According to transition-state theory on rev-vdW-DF2//r2SCAN+rVV10, Mo(CO)6 adsorbed on a full inhibitor layer of benzaldehyde (bound by benzaldehyde → benzaldehyde*; 2.2 per nm²), less one molecule per cell, on pristine TiN(100) (slab cell with a surface area of 1.78 nm²) (remark: not checked against measurements; its electronic state is in doubt; with estimated vibrations) has an Arrhenius E_des for intact molecular desorption at 250 °C of 0.73 eV, a common logarithm of k_des in s⁻¹ for the molecularly adsorbed species leaving intact at 150 °C of 10.2, a common logarithm of k_des in s⁻¹ for the molecularly adsorbed species leaving intact at 250 °C of 11.9 and a common logarithm of k_des in s⁻¹ for the molecularly adsorbed species leaving intact at 350 °C of 13.0.

According to transition-state theory on r2SCAN+rVV10, MoO2Cl2 adsorbed on a full inhibitor layer of aniline (bound by aniline + NH2* → C6H6N* + NH3; 3.8 per nm²) on monoclinic HfO2(001) (aminated, bridging NH2: 3.8 nm⁻², bridging OH: 3.8 nm⁻²) (slab cell with a surface area of 1.06 nm²) (remark: not checked against measurements; the slab has a lower form; with estimated vibrations) has an Arrhenius E_des for intact molecular desorption at 400 °C of 0.46 eV, a log10 of the prefactor of molecular desorption in s⁻¹ at 400 °C of 16.4, a common logarithm of k_des in s⁻¹ for the molecularly adsorbed species leaving intact at 250 °C of 11.9 and a common logarithm of k_des in s⁻¹ for the molecularly adsorbed species leaving intact at 400 °C of 13.0.

According to transition-state theory on rev-vdW-DF2//r2SCAN+rVV10, bis(1-dimethylamino-2-propoxo)copper adsorbed on a full inhibitor layer of (dimethylamino)trimethylsilane (bound by SiMe3(NMe2) + H* → SiC3H9* + C2H7N; 2.8 per nm²), less one molecule per cell, on a-SiO2 with a surface OH coverage of 4.1 per nm² (slab cell with a surface area of 1.45 nm²) (remark: not checked against measurements; one patch of a glass that a learned potential made; the slab has a lower form; with estimated vibrations) has an Arrhenius E_des for intact molecular desorption at 250 °C of 0.85 eV, a common logarithm of k_des in s⁻¹ for the molecularly adsorbed species leaving intact at 150 °C of 8.8, a common logarithm of k_des in s⁻¹ for the molecularly adsorbed species leaving intact at 250 °C of 10.8 and a common logarithm of k_des in s⁻¹ for the molecularly adsorbed species leaving intact at 350 °C of 12.1.

At the transition-state theory on optB88-vdW//r2SCAN+rVV10 level, tetrakis(dimethylamido)hafnium adsorbed on a full inhibitor layer of pentanenitrile (bound by BuCN → C5H8N* + ½ H2; 2.7 per nm²) on bare tungsten(110) (slab cell with a surface area of 1.48 nm²) (remark: not checked against measurements; with estimated vibrations) shows an Arrhenius E_des for intact molecular desorption at 250 °C of 0.96 eV, a common logarithm of k_des in s⁻¹ for the molecularly adsorbed species leaving intact at 150 °C of 7.6, a common logarithm of k_des in s⁻¹ for the molecularly adsorbed species leaving intact at 250 °C of 9.8 and a common logarithm of k_des in s⁻¹ for the molecularly adsorbed species leaving intact at 350 °C of 11.3.